First-principles data

## Ni (Fm-3m), Rh on Ni's site at the 1/2⟨110⟩ edge dislocation, Burgers vector 1/2⟨110⟩, line along ⟨112⟩, glide plane (111), one defect per 8.7 Å of line
RPBE results
Rh nearest-neighbour distance in bulk: 2.54 Å
q_Löwdin(Rh), bulk: -0.14 e
Hirshfeld magnetic moment of Rh in the bulk: 0.60 μ_B